Simulation summary

Cs3LiZnGaSb3 [#174] / r2SCAN meta-GGA / field gradient Vzz at Ga 14.99 10²¹ V/m² / asymmetry η of the gradient at Ga 0.00 / quadrupole resonance frequency of ⁶⁹Ga 30.99 MHz / quadrupole coupling of ⁶⁹Ga 61.97 MHz
Ba16CuZn3Ga4N16 [#2] / r2SCAN meta-GGA / field gradient Vzz at Ga -22.94 10²¹ V/m² / asymmetry η of the gradient at Ga 0.33 / quadrupole resonance frequency of ⁶⁹Ga 48.25 MHz / quadrupole coupling of ⁶⁹Ga 94.85 MHz
Cs6GaSb3 [P21/m] / r2SCAN meta-GGA / field gradient Vzz at Ga 13.24 10²¹ V/m² / asymmetry η of the gradient at Ga 0.12 / quadrupole resonance frequency of ⁶⁹Ga 27.44 MHz / quadrupole coupling of ⁶⁹Ga 54.73 MHz